First-principles data

Crystal & Space group & System & Functional & Remark & Conduction-band effective mass [m_e] \\
\hline
CdCl2-type magnesium chloride & - & - & DFT (r2SCAN) & - & 0.38 \\
Sn3SiC4 & P-43m & +1% biaxial strain in the (001) plane & DFT (PBE) & doubtful: the k-points may have missed a band edge, or a crossing of bands & 0.40 \\
BaTi2O5 & C2/m & +1.5% biaxial strain in the (001) plane & DFT (PBE) & - & 0.92 \\
Al5 In1 P6 & No. 8 & on the lattice of GaAl5P6 & DFT (PBE) & doubtful & 0.34 \\
O2 Sn1 Zn1 & No. 99 & - & DFT (LDA) & doubtful & 0.33 \\
Pt1 S1 Se3 Zr1 & - & two-dimensional (2D) nanosheet & DFT (PBE) & - & 0.60 \\
ferroelectric lithium niobate & No. 161 & - & DFT (PBE) & doubtful & 1.14 \\
Al1 Na1 O4 Si1 & No. 173 & - & DFT (r2SCAN) & - & 0.51 \\
SnPtS4 & P2/m & - & GLLB-SC & - & 0.49 \\
Al6 As1 P5 & No. 156 & at 2 GPa & PBEsol+D3 & - & 0.31 \\
Ba3 Hf1 O9 Ti2 & No. 25 & - & DFT (r2SCAN) & - & 0.89 \\
hexagonal boron nitride & - & - & GFN1-xTB (tight binding) & - & 0.71 \\
Ge1 Hf1 O8 Si2 & No. 47 & - & DFT (r2SCAN) & - & 0.50 \\
Y2Zr2O7 & Fd-3m & -2.4% biaxial strain in the (001) plane & DFT (r2SCAN) & - & 0.75 \\
Ca1 F4 Hg1 & No. 65 & - & DFT (r2SCAN) & - & 0.61 \\
Ba2 In1 Se5 Y1 & No. 36 & +4.5% biaxial strain in the (001) plane & DFT (r2SCAN) & - & 0.25 \\